Calculated properties

## La2CuGa4Al3 (C222), Sn substituting for Ga (site 2 of 3), 1 in 12
DFT (PBEsol) results
substitution energy: 0.7 eV

## antiperovskite Sc3InN (Pm-3m), Sr substituting for In, 1 in 8
HSE06 hybrid DFT results
remark: doubtful: it includes the strain energy of another functional's geometry
substitution energy: 6.5 eV

## La6PtSe5 (C2/m), Sr substituting for La (site 1 of 2), 1 in 18
PET-OMAD-S (machine-learned potential) results
substitution energy: 0.0 eV

## SnS2, Sb substituting for S in a sheet, 1 in 24
SevenNet-0 (machine-learned potential) results
substitution energy: 1.0 eV

## orthorhombic Zr2Ir3PtSi4 (C222, No. 21), zirconium-site titanium, 1 in every 6 substituted
r2SCAN-L results
remark: doubtful: it includes the strain energy of another functional's geometry
substitution energy: 1.2 eV

## orthorhombic Ca5Ga2Al (Fmmm, No. 69), gallium-site indium, 1 in every 8 substituted
DFT (PBEsol) results
substitution energy: 0.2 eV

## orthorhombic LaCoC2 (Amm2, No. 38), cobalt-site rhodium, 1 in every 8 substituted
r2SCAN meta-GGA results
substitution energy: -0.4 eV

## cubic La6In2C (Fm-3m, No. 225), indium-site zinc, 1 in every 8 substituted
DFT (PBEsol) results
substitution energy: 1.2 eV

## orthorhombic ordered Ga0.75Al0.25P0.25As0.75 (Pmm2, No. 25), gallium-site tin (next to 3 As and 1 P), 1 in every 12 substituted
r2SCAN meta-GGA results
substitution energy: 1.9 eV

## tetragonal Ta2CuAl5 (P4/mmm, No. 123), copper-site zinc, 1 in every 4 substituted
DFT (PBEsol) results
substitution energy: -0.7 eV

## Sc6Al2O (Fm-3m), Se substituting for O, 1 in 4
BEEF-vdW results
remark: doubtful: it includes the strain energy of another functional's geometry
substitution energy: 5.1 eV

## tetragonal MoPd9Ag2 (P4/mmm, No. 123), silver-site indium, 1 in every 4 substituted
r2SCAN meta-GGA results
substitution energy: -1.8 eV

## Cu2ZnAlSe4 (I-42m), Ga substituting for Al, 1 in 4
DFT (PBEsol) results
substitution energy: 0.5 eV

## monoclinic ordered NbAs0.5P0.5 (C2, No. 5), niobium-site tungsten (site 3 of 5), 1 in every 16 substituted
DFT-LDA results
remark: doubtful: it includes the strain energy of another functional's geometry
substitution energy: 1.3 eV

## beta-K2SO4-type Ba2SiO4, barium-site strontium (7-fold site), 1 in every 8 substituted
MACE-MPA-0 (machine-learned potential) results
substitution energy: -0.2 eV

## monoclinic ordered In0.5Ga0.5As0.25Sb0.75 (Pm, No. 6), antimony-site tellurium (site 3 of 3), 1 in every 12 substituted
SevenNet-l3i5 (machine-learned potential) results
substitution energy: -0.4 eV

## tetragonal TiAu2 (I4/mmm, No. 139), gold-site silver, 1 in every 18 substituted
PET-OMat-S (machine-learned potential) results
substitution energy: 0.6 eV

## antiperovskite Sr3GeO (Pnma, No. 62), oxygen-site sulfur, 1 in every 8 substituted
HSE06 hybrid DFT results
remark: doubtful: it includes the strain energy of another functional's geometry
substitution energy: 2.1 eV

## orthorhombic BaPd4B (Pnma, No. 62), palladium-site gold (11-fold site), 1 in every 16 substituted
r2SCAN meta-GGA results
substitution energy: 0.1 eV

## monoclinic ordered Cd0.375Hg0.625Se (Pm, No. 6), cadmium-site indium (site 1 of 3), 1 in every 6 substituted
DFT-LDA results
remark: doubtful: it includes the strain energy of another functional's geometry
substitution energy: 0.3 eV

## Cu2ZnSnS4 (I-4), Na substituting for Cu (site 2 of 2), 1 in 8
r2SCAN+SOC results
substitution energy: -1.1 eV

## Cu3AsS4 (P-43m), Mo substituting for Cu, 1 in 12
r2SCAN+SOC results
remark: doubtful: it includes the strain energy of another functional's geometry
substitution energy: -0.1 eV

## rhombohedral BaSi2 (R-3m, No. 166), barium-site strontium, 1 in every 8 substituted
HSE06 hybrid DFT results
remark: doubtful: it includes the strain energy of another functional's geometry
substitution energy: 0.0 eV

## La3Pt2Zn4 (C2/m), Cu substituting for Pt, 1 in 6
DFT (PBEsol) results
substitution energy: 1.8 eV